Simulation summary

* Sc₄AuAg₂Al (space group R3̄m), in the Sc₄AuAg₂In lattice: HSE06 bulk modulus 78 GPa
* LaAlS₃ (space group R3̄c): r²SCAN (remark: doubtful: the cell is unstable against strain in DFT) elastic constant C11 137.2 GPa, elastic constant C12 86.67 GPa, elastic constant C13 54.24 GPa, elastic constant C33 132.7 GPa, elastic constant C44 -14.68 GPa
* Ga₃Al₃P₄N₂ (space group P3m1), (112̄0) biaxial strain, ε = -1.2%: PBEsol+D3(BJ)-ATM volume 16.2 Å³ per atom
* HfZr2O (space group C2), at 9 GPa: r²SCAN longest distance from Zr to its first shell of neighbours 2.251 Å, change in volume -5.324 %
* V₄TaC₅ (space group I4/m): PET-OMat-S (machine-learned potential) energy of formation -0.48 eV per atom
* HfIrSi (space group Pnma): vdW-DF2 bulk modulus 182 GPa
* PdPtNi4B2 (space group Amm2): r²SCAN longest distance from Ni to its first shell of neighbours 2.041 Å
* SrMgPd4Sn2 (space group R-3m): SevenNet-l3i5 (machine-learned potential) lowest optical phonon at the zone centre (negative if imaginary) 42.59 cm⁻¹